Calculated properties

Crystal  Space group  System  Method  Calculated smallest direct gap [eV]
SiS  Cmc2$_{1}$, #36  2D sheet, 1 layer  HISS  1.369